gas-phase dissociative electron attachment e⁻ + CpH → Cp + H⁻, parent molecule: cyclopentadiene
functional: ωB97M-V//ωB97X-D3(BJ)
remark: not checked against measurements
thermochemical threshold energy at 0 K: 2.67 eV

cubic W (tungsten) [Im-3m], Ru substituting for W at the unstable stacking fault for 1/2[1-11] slip on (110)
functional: r²SCAN
remark: not checked against measurements
segregation energy (on the site nearest the fault plane, negative if bound): -0.764 eV
change in the fault energy per 1% of sites (estimated for a dilute random solution): -50.5 mJ/m²

gas-phase dissociation InMe(iBu)⁻ → InMe⁻ + iBu
functional: ωB97M-V//ωB97X-D3(BJ)
remark: not checked against measurements
dissociation energy at 0 K: 2.18 eV

TiSi₂(001) (Strukturbericht C54, clean surface), N atom (in C8H24N4Ta; bonded to 2 C and Ta, and to Ti of the surface; one of 2 alike) of reacted Ta(NMe2)5 (split into C8H24N4Ta (on Si and Ti) and C2H6N (on Ti)), adsorbed at a surface density of 0.64 × 10¹⁴ per cm²
functional: RPBE ΔSCF on r2SCAN+rVV10 geometries
remark: its lab check passed, but had no case like this; the thin slab distorts; the surface is metastable, as it has a lower form; other products may be lower
core-level N 1s binding energy (from the Fermi level, calibrated to one measured line): 398.26 eV

gas-phase electron-impact dissociative ionization InF(NH₂)₂ + e⁻ → NH₂⁺ + InF(NH₂) + 2e⁻
functional: PBE0-D3(BJ)//ωB97X-D3(BJ)
remark: not checked against measurements
thermochemical threshold energy at 0 K: 13.92 eV

α-cristobalite SiO2(101) with 4.9 single silanols per nm², etch step (*O)3SiH + HCl(g) → (*O)3SiCl + H2(g) (HCl replacing H), 1.63 nm² cell
functional: r2SCAN+rVV10
highest occupied level of the slab (after the step, with any gaseous product gone, relative to vacuum): -8.11 eV
lowest unoccupied level of the slab (after the step, with any gaseous product gone, relative to vacuum): -1.54 eV
change in the cell's outward dipole (after the step, with any gaseous product gone, from the surface before the step): -0.13 e Å

gaseous GaCl(NEt2), name: chloro(diethylamido)gallium
functional: PBE0-D3(BJ)//ωB97X-D3(BJ)
remark: not checked against measurements; the ion is at best metastable
adiabatic ionization energy: 6.69 eV

third transition state in the aqueous cleavage of the Si-N bond of Si(NH2)2F-NHSiH3 (a cluster model of silicon nitride) by water (helped by H2PO4⁻), 3 further explicit waters, etchant at 1 mol/L, associative path; at this point: H transfer
functional: ωB97M-V/SMD//B3LYP-D4
Si-N Wiberg bond order (bond to the leaving group): 0.80
intrinsic atomic orbital charge on the central Si: 1.81 e
intrinsic atomic orbital charge on the leaving N: -1.18 e

upward diffusion of subsurface carbon at the Co/Si-terminated (110) facet of CoSi₂, C areal density 1.2 nm⁻², from the energetically preferred site 2.15–4.3 Å below the surface to that in the top 2.15 Å
functional: BEEF-vdW on rescaled rev-vdW-DF2 geometries
remark: not checked against measurements; metastable, as a structure with a displaced host atom lies lower; a lower route may have been missed; a lower minimum on the inner side makes the barrier from there higher
overall barrier (without zero-point energy): 0.45 eV

hydrogenated amorphous silicon, with 10% H (modelled as H12Si108), reaction Si-Si + H2 → Si-H + H-Si of one molecule with one Si-Si bond, at one 2.33 Å bond picked as typical, with the attacked Si bonded to 4 Si, and the leaving Si to 4 Si at angles of 89°, 111° and 134° to the bond, with the molecule beside it, before it reacts
functional: r2SCAN+rVV10
remark: a learned potential made the glass
distance from the attacked Si to the leaving Si: 2.33 Å
distance from the attacked Si to the molecule's attacking H: 3.47 Å
distance from the molecule's attacking H to the transferred H: 0.75 Å
distance from the leaving Si to the transferred H: 3.32 Å

InGaZnO₄ in the amorphous phase, Zn atom (bonded to 5 O; 3.15 Å from the defect) at an O vacancy (charge 0; the missing O was bonded to 2 Ga and 1 Zn; nearest metals Ga at 1.6 Å, Zn at 1.6 Å, Ga at 1.7 Å, Zn at 3.1 Å and In at 3.3 Å)
functional: r²SCAN
remark: such values missed their lab check; a learned potential made the glass
quadrupole coupling C_Q of ⁶⁷Zn: 18.7 MHz
field-gradient asymmetry η: 0.28

splitting of surface-bound Si₂Cl₆ into surface-bound SiCl₂SiCl₃ and Cl on the Ni/Si-terminated (111) face of NiSi already carrying 2.6 adsorbed silicon atoms per square nanometer, in-plane cell area 1.16 nm²
functional: rev-vdW-DF2
remark: this method missed its lab check on clean surfaces' barriers; it binds differently on the clean surface
energy of the transition state less that on the clean surface, both relative to the gas: -0.01 eV